First-principles data

formula  symmetry  case  functional  remark  energy of formation [eV]
tetragonal PdLaGeP  P4/nmm  V_La⁰ center, 32-atom cell, μi = μi(pure element)  HSE  doubtful: it includes the strain energy of another functional's geometry  5.60
Mg4Ta3TiN8  R-3m  neutral Mg vacancy (site 2 of 2), 32-atom cell, from the pure elements  AM05  doubtful: it includes the strain energy of another functional's geometry  2.26
rhombohedral TlKCl₂  R-3m  V_K⁰ center, 28-atom cell, μi = μi(pure element)  GGA-PBEsol  -  4.34
trigonal Sn₄HfS₆Se₄  P3m1  V_Se⁰ center (site 3 of 4), 45-atom cell, μi = μi(pure element)  r2SCAN+rVV10  doubtful: it includes the strain energy of another functional's geometry  1.63
tetragonal CuBa₂O₂F₂  I4/mmm  V_Ba⁰ center, 35-atom cell, μi = μi(pure element)  SevenNet-l3i5 (machine-learned potential)  -  6.08
hexagonal RuSrGe₃  P6₃/mmc  V_Ge⁰ center, 30-atom cell, μi = μi(pure element)  r²SCAN  -  1.52
diarsenic trioxide  -  V_O⁰ center (site 2 of 3) in a sheet, in the oxygen-rich limit, using a cell of 20 atoms  MACE-MPA-0 (machine-learned potential)  -  2.80
tetragonal Al₂MnFe  P4/mmm  V_Fe⁰ center, 32-atom cell, μi = μi(pure element)  r2SCAN+rVV10  doubtful: it relaxed to a cell whose proportions differ from the given one's by over 8%  0.43
cubic lead dichloride  Fm-3m  Clᵢ⁰ center, in the lead-rich limit, using a cell of 24 atoms  HSE  doubtful: it includes the strain energy of another functional's geometry  3.06
trigonal PtHf₂S₄Se₂  P3m1  Se_S⁰ center (site 1 of 4), 36-atom cell, μi = μi(pure element)  vdW-DF2  doubtful: it includes the strain energy of another functional's geometry  0.90
tetragonal Ga₄Cu₃IrSr₂  P-4m2  Irᵢ⁰ center, 30-atom cell, μi = μi(pure element)  r²SCAN  -  0.73
MnRh6SiAs3  P-6m2  neutral As-on-Rh antisite (4-fold site), 33-atom cell, from the pure elements  r2SCAN+rVV10  doubtful: it includes the strain energy of another functional's geometry  3.25
trigonal Al₂Cu₃Ag  P3m1  V_Ag⁰ center, 54-atom cell, μi = μi(pure element)  PET-MAD-S 1.6 (machine-learned potential)  -  0.49
rhombohedral Y₈GeAs₄S₃  R-3m  V_S⁰ center, 32-atom cell, μi = μi(pure element)  r2SCAN+SOC  doubtful: it includes the strain energy of another functional's geometry  5.17
TaCl4  C2/m  neutral Cl vacancy (site 1 of 3), 40-atom cell, Cl-rich  r2SCAN+D3(BJ)  -  4.33
cubic CuH₃NCl  I2₁3  N_Cl⁰ center, 48-atom cell, μi = μi(pure element)  LDA  doubtful: it includes the strain energy of another functional's geometry  5.51
orthorhombic Mo₄TaTi  Cmmm  V_Mo⁰ center (site 2 of 2), 36-atom cell, μi = μi(pure element)  HSE  doubtful: it includes the strain energy of another functional's geometry  4.19
tetragonal Ga₃RhCa  I4mm  Ga_Rh⁰ center, 25-atom cell, μi = μi(pure element)  rMS-RPBEl  doubtful: it includes the strain energy of another functional's geometry  0.74
MgIn12Sn3  P4/mmm  neutral Sn vacancy (site 1 of 2), 32-atom cell, from the pure elements  PET-OMAD-S (machine-learned potential)  doubtful: it relaxed to a cell whose proportions differ from the given one's by over 8%  0.38
monoclinic Sn₂TaZrS₈  P2/m  Zr_Sn⁰ center (site 1 of 2), 24-atom cell, μi = μi(pure element)  SevenNet-l3i5 (machine-learned potential)  doubtful: it includes the strain energy of another functional's geometry  -3.35
Pt5S5Se4Te  P3m1  neutral Pt vacancy (site 5 of 5), 45-atom cell, from the pure elements  r2SCAN+D3(BJ)  -  3.56
monoclinic ordered In₀.₇₅Al₀.₂₅P₀.₅As₀.₅  C2  Inᵢ⁰ center, 32-atom cell, μi = μi(pure element)  HSE  doubtful: it includes the strain energy of another functional's geometry  4.22
cubic GaAu₂Mn  Fm-3m  V_Ga⁰ center, 32-atom cell, μi = μi(pure element)  GGA-PBEsol  -  1.04
tetragonal Al₅Co₄Nb  P4/mmm  V_Nb⁰ center, 40-atom cell, μi = μi(pure element)  HSE  doubtful: it includes the strain energy of another functional's geometry  1.79